Computed values

crystal, symmetry, case, functional, remark, result
Mo3MnAl2C2, P3m1, -, PBEsol+DMFT, -, largest lasting magnetic moment of any d shell in the paramagnetic regime 1.766 Bohr magnetons; max. instantaneous d moment 2.509 Bohr magnetons
SnCdSTe, "P2₁/m, No. 11", on the lattice of PbSnSTe, PBEsol, -, ⟨dNN⟩ 2.873 Å; average Cd-site bond length (6 nearest neighbors) 2.967 Å
CuPt₄CoW₂, "P4/mmm, No. 123", -, r²SCAN, -, lattice parameter a 3.847 Å; c-axis length 7.829 Å; mass per unit volume 18.20 g/cm^3; ⟨dNN⟩ 2.720 Å
Pd3Au2AgIn2, R3m, -, r²SCAN, -, mean atomic volume 17.1 Å³ per atom
Zn₄CdMgSe₆, "P3m1, No. 156", -, r²SCAN, -, mean atomic volume 24.2 Å³ per atom
Li₂RuO₃ (lithium ruthenate), "C2/c, No. 15", C2 order with 56% unlike pairs, MACE-MPA-0 (machine-learned potential), -, compression modulus 96 GPa
Nb₅CN₄, "R-3m, No. 166", at 5 GPa, r²SCAN, -, lattice parameter a 3.120 Å; c-axis length 38.07 Å; mass per unit volume 8.264 g/cm^3; ⟨dNN⟩ 2.186 Å; minimum first-shell distance around Nb 2.168 Å; longest Nb–neighbour distance in the first coordination sphere 2.266 Å
Ni2InBi, P4mm, -, LDA, -, formation energy 0.10 eV per atom
NbRuN, P4/nmm, -, r²SCAN, -, compression modulus 299 GPa
Y3ScO6, R3, +1.6% uniaxial strain along [0001], HSE06, -, computed lowest direct band-gap energy E_dir 6.457 eV; strain energy per atom 1.689 meV atom⁻¹; stress along the uniaxial loading direction (positive for tension) 2.490 GPa
SrMg6Al2, P4/mmm, "+1.5% biaxial strain in the (001) plane, other dimensions held", N12-SX, doubtful, density of states within about 0.2 eV of the Fermi energy 0.308 states/eV per atom
AgMnSrP, "P4/nmm, No. 129", -, PBEsol, without LO-TO splitting, highest optical phonon frequency at Γ 369 cm⁻¹